Ba3Cu3Si2 in No. 166, neutral interstitial H, 32-atom cell, μ_i = μ_i(pure element)
functional: r²SCAN
defect formation energy: -0.2 eV

Heusler TiCu2In, neutral Cu antisite on the In site, 32-atom cell, μ_i = μ_i(pure element)
functional: r²SCAN
defect formation energy: 0.3 eV

calcite-type ferric borate, neutral native B interstitial, 40-atom cell, μ_i = μ_i(pure element)
functional: GGA-PBEsol
remark: doubtful
defect formation energy: -0.3 eV

Mg3RhCu2 in P-3m1, neutral Mg-on-Cu antisite, 36-atom cell, from the pure elements
functional: r2SCAN+D3(BJ)-ATM
remark: doubtful: it includes the strain energy of another functional's geometry
defect formation energy: 0.2 eV

fluorite plutonium(IV) oxide, neutral native O interstitial, Pu-rich limit, 24-atom supercell
functional: GGA-PBEsol
defect formation energy: 5.6 eV

MgPb3Sn2Te6 in P-1, neutral Sn-on-Te antisite (next to 2 Mg, 3 Pb and 1 Sn), 36-atom cell, from the pure elements
functional: optB86b-vdW
remark: doubtful: it includes the strain energy of another functional's geometry
defect formation energy: 2.1 eV

Lu4Se3S in Pm-3m, neutral Lu vacancy (next to 6 Se), 32-atom cell, from the pure elements
functional: HSE
remark: doubtful: it includes the strain energy of another functional's geometry
defect formation energy: -0.8 eV

Ag7Cu in No. 139, neutral Cu-site vacancy, Ag-rich limit, 32-atom supercell
functional: HSE
remark: doubtful: it includes the strain energy of another functional's geometry
defect formation energy: 0.9 eV

Ca2RuZn3 in No. 166, neutral interstitial H, 24-atom cell, μ_i = μ_i(pure element)
functional: SevenNet-0 (machine-learned potential)
defect formation energy: -0.7 eV

Ba2YbBiO6 in R-3, neutral H interstitial, 30-atom cell, from the pure elements
functional: r²SCAN
remark: doubtful
defect formation energy: -0.6 eV

AlTiTaO6 in P42nm, neutral Ta-on-Al antisite, 36-atom cell, from the pure elements
functional: HSE
remark: doubtful: it includes the strain energy of another functional's geometry
defect formation energy: 1.3 eV

Cs2Sn2O3 in No. 166, neutral Sn-site vacancy, 28-atom cell, μ_i = μ_i(pure element)
functional: rMS-RPBEl
remark: doubtful: it includes the strain energy of another functional's geometry
defect formation energy: 3.5 eV